DFT results

- interstitially dissolved H in the subsurface region of NiSi(010) terminated by Ni and Si, axes b < a < c, weakest-bound atom of a 10.4 H atoms/nm² adlayer (6 per cell), rest left on the surface, most stable site within 2.15 Å below the surface: rev-vdW-DF2 (remark: this method missed its lab check on pure metals) energy with respect to surface-adsorbed H 0.91 eV
- subsurface interstitial H under the Ru(10-10) surface, the most weakly bound atom of an adsorbed layer of 10.1 H atoms/nm² (7 per cell), with the others left on the surface, most stable site up to 2.15 Å deep: rev-vdW-DF2 (remark: this method missed its lab check on pure metals) energy with respect to surface-adsorbed H 0.90 eV
- subsurface H_i in Pt(111), 5 H* per cell, areal density 10.6 nm⁻², weakest-binding one moved to its minimum-energy site in the first 2.15 Å under the surface, other H* staying adsorbed: r2SCAN+rVV10 on rescaled rev-vdW-DF2 geometries (remark: the same calculation in rev-vdW-DF2 missed its lab check on pure metals) energy with respect to surface-adsorbed H 0.77 eV
- subsurface interstitial H in stepped Rh(211), 11 H* per cell, areal density 15.5 nm⁻², weakest-binding one moved to its minimum-energy site in the first 2.15 Å under the surface, other H* staying adsorbed: r2SCAN+rVV10 on rescaled rev-vdW-DF2 geometries (remark: the same calculation in rev-vdW-DF2 missed its lab check on pure metals; the slab may have a lower magnetic state) energy with respect to surface-adsorbed H 0.61 eV